{"compound": "amorphous-phase InGaZnO4", "system": "O atom (bonded to 1 In and 2 Ga; 2.67 Å from the defect) at interstitial H (charge -1; as H on metal; nearest metals In at 1.9 Å, Ga at 2.0 Å, Zn at 2.6 Å, Ga at 3.1 Å and Zn at 3.4 Å)", "method": "HSE06 on r2SCAN geometries", "remark": "such values missed their lab check; a learned potential made the glass; usually not the lowest form at this charge", "¹⁷O quadrupole coupling constant (C_Q) [MHz]": 4.69}